Mo2AsP (Pmn21) | r²SCAN+SOC | theoretical band gap 0.0 eV